We ran VASP (PBEsol with hybrid band edges) on GaSb doped to 10^19.62 cm⁻³ with beryllium and grown at 400 °C with the anion chemical potential a fraction 0.6 of the way from the anion-poor to the anion-rich limit and found that its log₁₀(p/cm⁻³) is 19.62, its compensating charge density (log10 of the value in cm⁻³) is 14.22 and its thermodynamic supersaturation is 0.0870 eV.
We ran our DFT code (r2SCAN) on aluminum-doped 4H-SiC with a doping concentration of 10^20.5 cm⁻³, annealed at 1675 °C after growth at 1750 °C, an anion share of 0.8 and a hydrogen pressure of 10^0 bar (remark: hydrogen from H2 or its compound with the anion, whichever gives it the lower chemical potential) and found that its log₁₀(p/cm⁻³) is 20.50, its decimal logarithm of the solubility in atoms per cubic centimetre is 20.20 and its thermodynamic supersaturation is 0.277 eV.
We ran our DFT code (r2SCAN) on MoSe₂ doped to 10^17 cm⁻³ with niobium and grown at 900 °C with the anion chemical potential a fraction 0.7 of the way from the anion-poor to the anion-rich limit and found that its log₁₀(p/cm⁻³) is 16.92, its decimal logarithm of the solubility in atoms per cubic centimetre is 20.85 and its thermodynamic supersaturation is -1.41 eV.
When WS₂ doped to 10^20.65 cm⁻³ with niobium and grown at 1100 °C with the anion chemical potential a fraction 0.7 of the way from the anion-poor to the anion-rich limit is calculated with VASP (PBEsol with hybrid band edges), the log₁₀(p/cm⁻³) is 20.65, the acceptor ionisation energy is 0.186 eV and the thermodynamic supersaturation is 0.148 eV.
We ran HSE06 defect energies in mass action on the 4H polytype of SiC containing 10^20.23 Al dopant atoms/cm³ after growth at 2175 °C in a 10^−1 bar hydrogen ambient with anion share 1 (remark: hydrogen from H2 or its compound with the anion, whichever gives it the lower chemical potential) and found that its log₁₀(p/cm⁻³) is 19.26, its decimal logarithm of the solubility in atoms per cubic centimetre is 20.28 and its thermodynamic supersaturation is -0.0429 eV.
We ran VASP (PBEsol with hybrid band edges) on Ga-doped Ge with a doping level of 10^19.88 cm⁻³ and a growth temperature of 800 °C and found that its log₁₀(p/cm⁻³) is 19.88, its acceptor ionisation energy is 0.00817 eV, its compensating charge density (log10 of the value in cm⁻³) is 12.39, its decimal logarithm of the solubility in atoms per cubic centimetre is 20.58 and its thermodynamic supersaturation is -0.442 eV.
We ran VASP (PBEsol with hybrid band edges) on GaSb, doped with 10^20.03 cm⁻³ Zn, grown at 675 °C with anion share 0.85 and 10^−3 bar of hydrogen, annealed at 400 °C and found that its log₁₀(p/cm⁻³) is 20.03, its acceptor ionisation energy is 0.0107 eV and its thermodynamic supersaturation is -0.241 eV.
We ran VASP (PBEsol) on WSe₂ doped to 10^20.7 cm⁻³ with tantalum and grown at 1100 °C with the anion chemical potential a fraction 0.5 of the way from the anion-poor to the anion-rich limit and found that its log₁₀(p/cm⁻³) is 20.70 and its thermodynamic supersaturation is -0.369 eV.